DFT results

Calculations on amorphous CaMgO2 on monolayer MoS2 with r2SCAN with hybrid band edges (remark: a learned potential made the glass; this method failed its lab check) yield an electron tunneling barrier of 3.368 eV and a hole tunneling barrier of -0.182 eV.
With r2SCAN+rVV10 with HSE06 band edges, we obtain for the orthorhombic HfSi (001)/tetragonal AlInAs₂ (100) [zincblende (110)] contact (remark: this method failed a lab check: a barrier's change between two metals on one substrate) a φBn of 0.43 eV and a φBp of 0.97 eV.
Calculations on a Pd contact on AlGaN₂ (10-10) with r2SCAN with HSE06 band edges (remark: this method failed its lab check) yield a φBn of 2.44 eV and a φBp of 1.74 eV.
Calculations on amorphous Si0.8Sr0.2O1.8 on GaN with r2SCAN with hybrid band edges (remark: a learned potential made the glass; this method failed a lab check: barrier for electrons) yield an electron tunneling barrier of 3.203 eV.
Calculations on the interface between Ag (111) and V₂O₅ (001) (shcherbinaite structure) with r2SCAN+rVV10 with HSE06 band edges yield a φBn of 0.52 eV.
With r2SCAN+rVV10 with HSE06 band edges, we obtain for the C15 MgCu₂ (100)/tetragonal MnF₂ (100) contact (remark: this method failed a lab check: a barrier's change between two metals on one substrate) a φBn of 2.37 eV and a φBp of 2.45 eV.
Calculations on Tl on AlP(001) with r2SCAN with HSE06 band edges (remark: this method failed a lab check: a barrier's change between two contacts on one III–V crystal; this method failed a lab check: a barrier's change between two nitrides or other such compounds on Si or Ge) yield a φBn of 1.00 eV and a φBp of 1.26 eV.
With r2SCAN+rVV10 with HSE06 band edges, we obtain for ML InSe in contact with HfTe₂ (remark: this method failed a lab check: a barrier's change between two contacts, against spectra) a φBn of 0.817 eV and a φBp of 1.595 eV.